Calculated properties

Formula  Space group  System  Method  Result
LaYAu2Si2  P-6m2  -  DFT (r2SCAN)  net spin moment 0.0 μB/atom
U3N2Po2  I4/mmm  -  DFT-PBE  ΔE_f -0.9 eV per atom
CsZn2AlTe4  C222  -  DFT (r2SCAN)  net spin moment 0.0 μB/atom
lithium lanthanum orthosilicate  Cc  -  DFT (r2SCAN)  ΔE_f -3.2 eV per atom
Sc2MgCu2  C2/m  no spin  DFT (r2SCAN)  ρ_calc 4.31 g cm⁻³; cohesive energy per atom 3.71 eV per atom; N(E_F) 0.679 per eV per atom
ordered Ba0.5Sr0.5Ga2H2  P-3m1  -  DFT (r2SCAN)  net spin moment 0.0 μB/atom
Rb2CuInBr6  I4/m  -  hybrid DFT (HSE06)  theoretical min. direct gap 0.94 eV
Gd4BiAuO4  Cmmm  -  DFT (r2SCAN)  volume per atom 20 Å³ per atom